According to r2SCAN, Y6WO12 in R-3 has a r2SCAN phonon thermal conductivity κph in the direction of best heat conduction at 300 K of 5.41 W/m-K.
According to r2SCAN, SrZrTeO6 in P312, no. 149 has a r2SCAN phonon thermal conductivity κph in the direction of best heat conduction at 300 K of 6.06 W/m-K.
According to r2SCAN, Ag2MgSiTe4 in I-4, no. 82 (temperature: 300) has a r2SCAN phonon thermal conductivity κph in the direction of best heat conduction at 300 K of 1.00 W/m-K, a directionally averaged lattice thermal conductivity κl at 300 K for a monoisotopic composition (Peierls–Boltzmann equation, r2SCAN) of 1.01 W/m-K, a four-phonon contribution to the total scattering rate of heat-carrying phonons at 300 K (BTE, r2SCAN) of 23.9 %, a phonon MFP at 50% of cumulative κL at 300 K from the Boltzmann transport equation with r2SCAN of 55.7 nm, a BTE-calculated LTC along the a axis at 300 K using r2SCAN of 0.99 W/m-K and a b-axis lattice thermal conductivity at 300 K from the Boltzmann transport equation with r2SCAN of 0.99 W/m-K.
At the r2SCAN level, orthorhombic zinc silicon nitride in Pna2_1, no. 33 shows a r2SCAN phonon thermal conductivity κph in the direction of best heat conduction at 300 K of 60.24 W/m-K.